DFT results

Task: estimate the PBE0-D3(BJ)/SMD//B3LYP-D4 result for splitting of Si(CH3)(OH)2–OSiH3 (a cluster mimicking low-k organosilica) at the Si–O bond by NH2O⁻ under aqueous conditions (associative attack at 1 molar etchant, with 3 more water molecules included explicitly) (remark: this method missed its lab check).
Answer: ΔG(separated reactants → reactant complex) at 25 °C -27.4 kJ/mol, G(TS1) − G(separated reactants) for Si–O formation at 25 °C 29.1 kJ/mol, ΔG_IM relative to the sum of the isolated reactants (adduct intermediate, T = 25 °C) 20.1 kJ/mol, free energy of the second transition state (Si–O bond breaking) relative to the isolated reactants at 25 °C 38.0 kJ/mol and product-complex free energy at 25 °C, referenced to the free reactants -11.7 kJ/mol

Q: What does PBE0-D3(BJ)/SMD//B3LYP-D4 give for the oxidation by aqueous H2SO5 of the Si–Si bond in silicon modeled as a SiH2(SiH3)–SiH3 cluster (1 mol dm⁻³ preassociated etchant, 3 further water molecules treated explicitly, oxidation in one elementary step) (remark: this method missed its lab check)?
A: The ΔG(separated reactants → reactant complex) at 25 °C is 31.8 kJ/mol, the Gibbs energy of the transition state relative to the separated reactants (2 Si-O bonds form, Si-Si breaks, O-O breaks and 2 H transfers, 25 °C) is 113.0 kJ/mol and the product-complex free energy at 25 °C, referenced to the free reactants is -447.4 kJ/mol.

Task: estimate the r²SCAN-D4/SMD//B3LYP-D4 result for aqueous Ge-H scission on germanium (GeH(GeH3)F-H cluster) with F⁻ as the etching species (associative attack at 1 molar etchant, with 3 more water molecules included explicitly) (remark: this method missed its lab check).
Answer: ΔG(separated reactants → reactant complex) at 25 °C 33.6 kJ/mol, ΔG_IM relative to the sum of the isolated reactants (adduct intermediate, T = 25 °C) 16.3 kJ/mol, free energy of the second transition state (Ge–H bond breaking and hydrogen transfer) with respect to the isolated reactants at 25 °C 139.7 kJ/mol and product-complex free energy at 25 °C, referenced to the free reactants -8.7 kJ/mol

Task: estimate the PBE0-D3(BJ)/SMD//B3LYP-D4 result for the aqueous cleavage of the Si-O bond of Si(CH2NH2)(OH)2-OSiH3 (a cluster model of a low-k film or a silane's monolayer) by acid hydrolysis with H3O⁺ (3 further explicit waters, etchant at 1 mol/L, associative path) (remark: this method missed its lab check).
Answer: ΔG(separated reactants → reactant complex) at 25 °C -65.1 kJ/mol, ΔG_IM relative to the sum of the isolated reactants (adduct intermediate, T = 25 °C) 3.9 kJ/mol and product-complex free energy at 25 °C, referenced to the free reactants -52.0 kJ/mol

Q: What does PBE0-D3(BJ)/SMD//B3LYP-D4 give for the aqueous cleavage of the Si-H bond of Si(GeH3)F2-H (a cluster model of SiGe) by OH⁻ (3 further explicit waters, etchant at 1 mol/L, associative path) (remark: this method missed its lab check)?
A: The ΔG(separated reactants → reactant complex) at 25 °C is 34.8 kJ/mol, the Gibbs free energy of the first intermediate (adduct) relative to the separated reactants at 25 °C is -50.8 kJ/mol, the free energy of the second transition state (Si–H bond breaking) relative to the isolated reactants at 25 °C is 16.2 kJ/mol, the G(INT2) − G(separated reactants) at 25 °C (bond broken, new group on the center) is 10.2 kJ/mol and the product-complex free energy at 25 °C, referenced to the free reactants is -128.1 kJ/mol.

Task: estimate the PBE0-D3(BJ)/SMD//B3LYP-D4 result for NH3-facilitated water attack on cluster-modeled SiO2 (Si(OSiH3)F2-OSiH3) with Si-O bond rupture in an aqueous medium (associative attack at 1 molar etchant, with 3 more water molecules included explicitly) (remark: this method missed its lab check).
Answer: ΔG(separated reactants → reactant complex) at 25 °C 33.3 kJ/mol, G_rel of the Si–O bond-forming, H-transfer transition state TS1 (25 °C, zero at separated reactants) 41.7 kJ/mol, ΔG_IM relative to the sum of the isolated reactants (adduct intermediate, T = 25 °C) -11.8 kJ/mol, free energy of the second transition state (Si–O bond breaking) relative to the isolated reactants at 25 °C 42.7 kJ/mol and product-complex free energy at 25 °C, referenced to the free reactants -5.7 kJ/mol

Q: What does DLPNO-CCSD(T)/CBS//B3LYP-D4 plus ωB97M-V/SMD solvation give for the aqueous cleavage of the Si-N bond of SiF3-NH2 (a cluster model of silicon nitride) by HF (3 further explicit waters, etchant at 1 mol/L, associative path) (remark: this method missed its lab check)?
A: The ΔG(separated reactants → reactant complex) at 25 °C is 31.1 kJ/mol, the free energy of TS1 with respect to the isolated reactants at 25 °C (Si–F formation with 2 H transfers) is 39.8 kJ/mol, the Gibbs free energy of the first intermediate (adduct) relative to the separated reactants at 25 °C is 3.3 kJ/mol, the ΔG(IM2) relative to isolated reactants (adduct, T = 25 °C) is -55.4 kJ/mol, the free-energy change at 25 °C on going from the isolated reactants to the third transition state (formation of the Si-O bond) is -41.1 kJ/mol and the relative Gibbs energy of intermediate 3 (adduct, 25 °C, separated reactants = 0) is -74.1 kJ/mol.

Task: estimate the LC-ωPBE-D3(BJ)/SMD//B3LYP-D4 result for Si–O bond cleavage in the silicon oxynitride cluster model Si(OSiH3)2(NH2)-OSiH3 by HF2⁻ in aqueous solution (associative attack at 1 molar etchant, with 3 more water molecules included explicitly) (remark: this method missed its lab check).
Answer: ΔG(separated reactants → reactant complex) at 25 °C 39.6 kJ/mol, Gibbs free energy of the first intermediate (adduct) relative to the separated reactants at 25 °C -18.6 kJ/mol, G(TS2) − ΣG(isolated reactants) for the Si–F bond-forming step at 25 °C 16.5 kJ/mol, ΔG(IM2) relative to isolated reactants (adduct, T = 25 °C) -32.5 kJ/mol, ΔG‡ for Si-O bond cleavage via TS3 measured from the separated reactants at 25 °C 43.0 kJ/mol and product-complex free energy at 25 °C, referenced to the free reactants -10.1 kJ/mol

Task: estimate the LC-ωPBE-D3(BJ)/SMD//B3LYP-D4 result for the aqueous cleavage of the Si-C bond of Si(OH)3-CH2Cl (a cluster model of a low-k film, as made or after a plasma) by F⁻ (associative attack at 1 molar etchant, with 3 more water molecules included explicitly) (remark: this method missed its lab check).
Answer: ΔG(separated reactants → reactant complex) at 25 °C 13.6 kJ/mol, G(TS1) − G(separated reactants) for Si–F formation at 25 °C 51.6 kJ/mol, ΔG_IM relative to the sum of the isolated reactants (adduct intermediate, T = 25 °C) 43.1 kJ/mol, Gibbs free energy of TS2 (Si–C bond cleavage with H transfer) relative to the separated reactants at 25 °C 146.5 kJ/mol and product-complex free energy at 25 °C, referenced to the free reactants -60.7 kJ/mol

Q: What does LC-ωPBE-D3(BJ)/SMD//B3LYP-D4 give for Si–Ge scission by HF2⁻(aq) in SiGe underneath its native oxide (cluster model: Si(OSiH3)2(GeH3)-GeH3) (associative attack at 1 molar etchant, with 3 more water molecules included explicitly) (remark: this method missed its lab check)?
A: The ΔG(separated reactants → reactant complex) at 25 °C is 32.3 kJ/mol, the G(TS1) − G(separated reactants) for Si–F formation at 25 °C is 51.6 kJ/mol, the Gibbs free energy of the first intermediate (adduct) relative to the separated reactants at 25 °C is 39.5 kJ/mol, the free energy of the second transition state (Si–Ge bond breaking) relative to the isolated reactants at 25 °C is 62.5 kJ/mol, the G(INT2) − G(separated reactants) at 25 °C (bond broken, new group on the center) is 44.8 kJ/mol and the ΔG‡ for H transfer via TS3 measured from the separated reactants at 25 °C is 64.7 kJ/mol.

Q: What does ωB97M-V/C-PCM//B3LYP-D4 give for the cleavage by aqueous OH⁻ of the Si–N bond in the hydrogen-rich nitride or polysilazane cluster model SiH(NH2)2-NHSiH3 (associative attack at 1 molar etchant, with 3 more water molecules included explicitly) (remark: this method missed its lab check)?
A: The ΔG(separated reactants → reactant complex) at 25 °C is 33.6 kJ/mol, the G(TS1) − G(separated reactants) for Si–O formation at 25 °C is 53.1 kJ/mol, the Gibbs free energy of the first intermediate (adduct) relative to the separated reactants at 25 °C is 19.6 kJ/mol, the ΔG‡(TS2, H transfer) measured from the separated reactants at 25 °C is 55.2 kJ/mol, the ΔG(IM2) relative to isolated reactants (adduct, T = 25 °C) is 49.0 kJ/mol and the ΔG‡ for Si-N bond cleavage via TS3 measured from the separated reactants at 25 °C is 53.0 kJ/mol.

Task: estimate the ωB97M-V/C-PCM//B3LYP-D4 result for the aqueous cleavage of the Si-H bond of Si(SiH3)F2-H (a cluster model of silicon) by F⁻ (3 further explicit waters, etchant at 1 mol/L, associative path) (remark: this method missed its lab check).
Answer: ΔG(separated reactants → reactant complex) at 25 °C 25.5 kJ/mol, Gibbs energy of the first transition state relative to the separated reactants (Si-F forms and Si-O forms, 25 °C) 70.8 kJ/mol, ΔG_IM relative to the sum of the isolated reactants (adduct intermediate, T = 25 °C) 6.8 kJ/mol, relative Gibbs free energy of transition state 2 at 25 °C (Si–H bond cleavage plus 3 H transfers, separated reactants = 0) 69.4 kJ/mol and product-complex free energy at 25 °C, referenced to the free reactants -115.2 kJ/mol

Q: What does LC-ωPBE-D3(BJ)/SMD//B3LYP-D4 give for the oxidation by aqueous HOCl of the Si–Si bond in silicon modeled as a Si(SiH3)2(OH)–SiH3 cluster (3 extra explicit waters, c(etchant) = 1 mol/L, oxidation in one step) (remark: this method missed its lab check)?
A: The ΔG(separated reactants → reactant complex) at 25 °C is 20.9 kJ/mol, the Gibbs energy of the transition state relative to the separated reactants (2 Si-O bonds form, Si-Si breaks, O-Cl breaks and 2 H transfers, 25 °C) is 83.5 kJ/mol and the product-complex free energy at 25 °C, referenced to the free reactants is -427.4 kJ/mol.

Q: What does LC-ωPBE-D3(BJ)/SMD//B3LYP-D4 give for NH3-promoted Si–N hydrolysis of the silicon nitride model cluster Si(NH2)3-NHSiH3 in water (associative attack at 1 molar etchant, with 3 more water molecules included explicitly) (remark: this method missed its lab check)?
A: The ΔG(separated reactants → reactant complex) at 25 °C is 14.9 kJ/mol, the ΔG_IM relative to the sum of the isolated reactants (adduct intermediate, T = 25 °C) is 65.6 kJ/mol, the relative Gibbs energy of TS2 (Si-N cleavage and H transfer, 25 °C, separated reactants = 0) is 58.2 kJ/mol and the product-complex free energy at 25 °C, referenced to the free reactants is -34.4 kJ/mol.

Q: What does LC-ωPBE-D3(BJ)/SMD//B3LYP-D4 give for the aqueous cleavage of the Si-H bond of Si-H at a corner of a ten-atom cage cut from silicon and capped with H, as on a (111) face (a cluster model of silicon) by HF (3 more waters included explicitly, 1 mol dm⁻³ etchant, proceeds directly with no adduct) (remark: this method missed its lab check)?
A: The ΔG(separated reactants → reactant complex) at 25 °C is 26.2 kJ/mol, the Gibbs free energy of activation for Si–F bond formation, Si–H bond cleavage and 3 H transfers at 25 °C relative to the separated reactants is 136.5 kJ/mol and the product-complex free energy at 25 °C, referenced to the free reactants is -16.1 kJ/mol.

Q: What does LC-ωPBE-D3(BJ)/SMD//B3LYP-D4 give for SiF-Si bond cleavage on model Si(111) (corner of a Si10 cage, H caps, etchant: OH⁻, solvent: water) (associative attack at 1 molar etchant, with 3 more water molecules included explicitly) (remark: this method missed its lab check)?
A: The ΔG(separated reactants → reactant complex) at 25 °C is 34.1 kJ/mol, the G(TS1) − G(separated reactants) for Si–O formation at 25 °C is 54.7 kJ/mol, the Gibbs free energy of the first intermediate (adduct) relative to the separated reactants at 25 °C is -7.7 kJ/mol, the G(INT2) − G(separated reactants) at 25 °C (bond broken, new group on the center) is 19.4 kJ/mol, the ΔG‡ for H transfer via TS3 measured from the separated reactants at 25 °C is 33.2 kJ/mol and the product-complex free energy at 25 °C, referenced to the free reactants is -72.3 kJ/mol.